- reaction AlH2(Me-amd)* → AlH(Me-amd)* + H* on Al/Co-terminated CoAl(110), Me-amd: N,N'-dimethylacetamidinate: rev-vdW-DF2 length of the breaking Al-H bond in the transition state 2.28 angstrom, imaginary frequency of the transition state (magnitude, rigid slab) 407 1/cm, Bader charge on the adsorbate in the transition state (net) 0.51 e
- dissociation of adsorbed AlHI2 into adsorbed AlI2 and an adsorbed H atom on Al-terminated γ-TiAl(110): rev-vdW-DF2 length of the breaking Al-H bond in the transition state 2.25 angstrom, imaginary frequency of the transition state (magnitude, rigid slab) 122 1/cm, Bader charge on the adsorbate in the transition state (net) -1.55 e, ZPE correction to E_a,fwd -0.06 eV
- surface step AlH3(N(CH3)3)* → AlH2(N(CH3)3)* + H* on the Al/Ni-terminated NiAl(110) surface: rev-vdW-DF2 length of the breaking Al-H bond in the transition state 2.33 angstrom, imaginary frequency of the transition state (magnitude, rigid slab) 309 1/cm, Bader charge on the adsorbate in the transition state (net) 0.37 e, ZPE correction to E_a,fwd -0.05 eV